As on Si's site with added H near the interface of SiO2 on Si0.75Ge0.25(001) strained to Si, in the Si0.75Ge0.25, 3.5 Å away from interface 1 / HISS (remark: one site in one model; the passivant doesn't stay bonded at the defect; its depth differs with its charge; not checked against measurements) / passivation energy referenced to molecular H2 (negative = exothermic, EF at mid-gap of Si0.75Ge0.25) 1.14 eV
Si vacancy with added H near the interface of SiO2 on 4H-SiC(11-20), interface 1, 2.3 Å inside the 4H-SiC / HSE (remark: one site in one model; the defect moves or rebonds away from this site; its rebonding leaves an atom further out short of a bond; the passivant doesn't stay bonded at the defect; its depth differs with its charge; not checked against measurements) / ΔE_rxn of passivation by atom exchange with molecular H2 (< 0 if exothermic, mid-gap Fermi level in 4H-SiC) -1.17 eV
V_N + 2H defect close to the interface of Si3N4 on the polar faces of GaN, depth 6.0 Å in the GaN, N-polar (000-1) face against Si3N4, interface 2 / r²SCAN (remark: one site in one model; its depth differs with its charge; not checked against measurements) / passivation energy referenced to molecular H2 (negative = exothermic, EF at mid-gap of GaN) 0.33 eV